DFT results

## Y-substituted AlN in the layered hexagonal phase, kept flat, with Y at 16.7% cation-site occupancy, in-plane lattice fixed to that of wurtzite (0001) at 0% biaxial strain, one Al40Y8N48 special quasirandom structure
HSE06 on r2SCAN+rVV10 geometries results
remark: not checked against measurements
energy above the wurtzite film: 390.8 meV per formula unit

## layered hexagonal (held flat) AlN, clamped to the wurtzite phase's (0001) plane at +1% biaxial strain
DFT (PBEsol) results
remark: not checked against measurements
energy above the wurtzite film: 321.0 meV per formula unit

## Y-substituted Al0.75Sc0.25N in the layered hexagonal phase, kept flat, with Y at 16.7% cation-site occupancy, in-plane lattice fixed to that of wurtzite (0001) at +2% biaxial strain, one Al28Sc12Y8N48 special quasirandom structure
DFT (LDA) results
remark: not checked against measurements
energy above the wurtzite film: 95.7 meV per formula unit

## B-substituted GaN in the layered hexagonal phase, kept flat, with B at 16.7% cation-site occupancy, in-plane lattice fixed to that of wurtzite (0001) at +3% biaxial strain, one Ga40B8N48 special quasirandom structure
DFT (PBEsol) results
remark: not checked against measurements
energy above the wurtzite film: 359.9 meV per formula unit